compound & space group & case & functional & remark & result \\
\hline
Sr$_2$AuGa$_4$Ge$_3$ & P$\bar{4}$m2 & Ag$_{Au}$ defect, 1 in 4 & r2SCAN+SOC & - & density of states N(E) averaged over approximately E$_F$ ± 0.4 eV 0.293 states/eV per atom \\
Mg$_3$La$_4$Ag & P4/mmm & neutral Vac$_{Ag}$ defect, 32-atom cell, from the pure elements & optPBE-vdW & doubtful: it includes the strain energy of another functional's geometry & ΔE$_f$ 1.4 eV \\
YSc$_6$InN$_8$ & P4/mmm & neutral Vac$_{Sc}$ defect (site 3 of 3), 32-atom cell & AK13 & doubtful: the moment doesn't fit the electron count, so bands are partly filled on this k-mesh & net spin magnetic moment per cell 2.63 μ_B; largest atomic spin magnetic moment 0.311 μ_B \\
PtIn$_5$(100) & I4/mcm & 7.0 Å film & r2SCAN meta-GGA & - & density of states N(E) averaged over approximately E$_F$ ± 0.2 eV 0.442 states/eV per atom \\
BaAu$_2$AlSn & Cmme & Ge$_{Sn}$ defect, 1 in 6 & BEEF-vdW & - & density of states N(E) averaged over approximately E$_F$ ± 0.4 eV 0.486 states/eV per atom \\
Rh$_4$Cu$_5$ & I4/mmm & - & r2SCAN+rVV10 & - & density of states N(E) averaged over approximately E$_F$ ± 0.4 eV 1.046 states/eV per atom \\
BeZn$_3$Te$_4$(100) & I$\bar{4}$2m & 11.9 Å film & r2SCAN+D3(BJ) & - & E$_{vac}$ − E$_{CBM}$ 4.4 eV \\
Ti$_5$RuFe$_4$ & P4/mmm & Hf$_{Ti}$ defect (site 1 of 3), 1 in 20 & r2SCAN+rVV10 & - & density of states N(E) averaged over approximately E$_F$ ± 0.4 eV 0.317 states/eV per atom \\